Calculations on the reaction Y-O-H* + SiCl4 → Y-O-SiCl3* + HCl (next cycle's ligand exchange; following O-H* + YCp3 → O-Y(C5H5)2* + CpH and then O-Y(C5H5)2* + H2O → O-Y(C5H5)(OH)* + CpH and then O-Y(C5H5)(OH)* + H2O → O-Y(OH)2* + CpH; the grafted Y is bonded to three O and one OH of the surface) on (101) surface of α-cristobalite SiO2 with 4.9 Q³ silanols per nm² (1.63 nm² supercell) with HSE06-D3(BJ)//r²SCAN+rVV10 (remark: not checked against measurements; a surface group had already gained or lost an atom, unlike in the equation; the starting fragment isn't quite the equation's) yield an adsorption energy E_ads of the reactant (negative = exothermic) of -1.13 eV, an E(separated products) − E(separated reactants) of -1.09 eV, a ΔE (separated reactants → adsorbed products, before desorption) of -1.60 eV and an E_des of the gas-phase product of 0.52 eV.